Computed values

rev-vdW-DF2 run on clean Ag(111) single-crystal surface, ordered monolayer of the sulfonic acid C18H38O3S (R-SO3H → RSO3* + ½ H2, R = octadecyl), 4.63 molecules per nm², 1 per cell (remark: not checked against measurements) finished: grafting energy per molecule from the vapour onto the ungrafted surface (favourable when negative) = -2.25 eV, grafting energy per unit area from the vapour onto the ungrafted surface (negative = favourable) = -10.4 eV/nm², WF of the uncoated surface = 4.77 eV
r2SCAN molecular dynamics run on WSe2, knocked-on tungsten atom, 2H polytype, bonded to 6 Se, 150-atom cell at 0 K, at r2SCAN+rVV10's lattice, kicked about 3° off the line of one of its bonds, away from that neighbour, 42° from pointing at a bonded neighbour, 47° from the c axis, on a line that passes 1.4 Å from the Se atom 3.9 Å ahead finished: largest single-atom E_kin excluding the struck atom, following a recoil of 24.8 eV = 4.6 eV
r2SCAN molecular dynamics run on pristine Mo(100) after an uptake of 7.6 F atoms nm⁻², recoil ejection of MoF from the surface, kick along the outward normal to the group MoF as a whole with ligands that it shared with its neighbours, which has 9 Mo-Mo, 1 Mo-F and 1 F-Mo bonds to the surface and whose Mo lies 1.52 Å below the highest atom, 0.79 nm² cell at 0 K, one trajectory after a recoil of 8.575 eV finished: restoring force on MoF at 165.95 fs = 0.43 eV/Å, restoring force on MoF at 201.91 fs = 0.48 eV/Å, restoring force on MoF at 244.41 fs = 0.26 eV/Å
r2SCAN+rVV10 run on GaN(0001) covered by 3/4 ML OH + 1/4 ML H2O at Ga atop sites, band of the Ga-O stretch of OH2 bonded to Ga (mixed with the torsion of OH bonded to Ga; 4 modes per cell), 1.0 nm² cell (remark: the slab has an unscreened polarization field) finished: mean length of the bonds involved in the stretch = 1.946 Å, longitudinal Cartesian force constant between the bonded atoms = 7.8 eV/Å², contrib. of named motion to band = 62 %